Simulation summary

bond scission in (CH3)2NNH2* to give N(CH3)2* and NH2* on Ir(111) with a pre-existing NH adlayer of density 7.8 nm⁻², surface cell area 1.03 nm²; r2SCAN+rVV10//rev-vdW-DF2 (remark: the same calculation in rev-vdW-DF2 missed its lab check on clean surfaces' barriers; the layer has a lower arrangement that the search missed; any barrier to entering the layer is left out); E_TS relative to the gas-phase reactant -0.37 eV
formation of SiH3SiH2* and H* from Si2H6* on the Ni/Si-terminated NiSi(111) slab with Cl preadsorbed at an areal density of 6.9 nm⁻², surface cell area 1.16 nm²; r2SCAN+rVV10//rev-vdW-DF2 (remark: the same calculation in rev-vdW-DF2 missed its lab check on clean surfaces' barriers; the surface itself rearranges; any barrier to entering the layer is left out; the top lies below the separated reactants or products); E_TS relative to the gas-phase reactant -0.56 eV
the reaction (CH3)2NNH2* → N(CH3)2* + NH2* on Mo(110) precovered with 10.7 O per nm², 1.12 nm² cell; optB88-vdW//rev-vdW-DF2 (remark: the same calculation in rev-vdW-DF2 missed its lab check on clean surfaces' barriers; the layer has a lower arrangement that the search missed; any barrier to entering the layer is left out); E_TS relative to the gas-phase reactant -1.33 eV
reaction Ru(CH2CHCHCH2)(PhEt)* → Ru(PhEt)* + CH2CHCHCH2* on Ru(0001) precovered with 7.5 O per nm², 1.59 nm² cell, PhEt: ethylbenzene; rev-vdW-DF2 (remark: this method missed its lab check on clean surfaces' barriers; the barrier may be far too high, as the path may not begin at the reactant's lowest pose; DFT didn't follow the whole path; the saddle is mainly another motion than the bond's breaking); E_TS relative to the gas-phase reactant -0.08 eV; ΔΔE_TS (covered − clean, each vs. gas phase) 2.79 eV
the reaction Rh(MeCp)(chd)* → Rh(cyclo[CH2CHCHCHCHCH])(MeCp)* + H* on Rh(211) precovered with 1.7 (MeCp) per nm², 1.78 nm² cell, chd: 1,3-cyclohexadiene; rev-vdW-DF2 (remark: this method missed its lab check on clean surfaces' barriers; the layer has a lower arrangement that the search missed; the barrier may be too high, as the path starts above the reactants' lowest state; the saddle has no imaginary mode on a rigid slab; DFT didn't follow the whole path); E_TS relative to the gas-phase reactant -1.56 eV
reaction Al(CH3CH(CH2)CH3)3* → Al(CH3CH(CH2)CH3)2* + CH3CH(CH2)CH3* on Al-terminated RuAl(100) precovered with 1.9 (EtCp) per nm², surface cell area 1.61 nm²; RPBE//rev-vdW-DF2 (remark: counts from the reactant's rearranged layer; the top may be too high, as its layer is in a higher form than the reactant's; the search may have missed a lower arrangement of the layer; any barrier to entering the layer is left out); E_TS relative to the gas-phase reactant 2.29 eV
formation of SiHI2* and H* from SiH2I2* on the Co/Si-terminated CoSi(100) slab with Cl preadsorbed at an areal density of 8.5 nm⁻², surface cell area 1.17 nm²; rev-vdW-DF2 (remark: this method missed its lab check on clean surfaces' barriers; the layer rearranges into a higher form than its reference, and a lower one may exist); E_TS relative to the gas-phase reactant 1.29 eV
loss of SiH3 from adsorbed SiH3N(CH3)2, giving N(CH3)2* and SiH3*, on Si-terminated CoSi2(111) already carrying 1.8 PF3 per nm², surface cell area 1.12 nm²; rev-vdW-DF2 (remark: this method missed its lab check on clean surfaces' barriers; a lower path may have been missed; any barrier to entering the layer is left out); E_TS relative to the gas-phase reactant -0.49 eV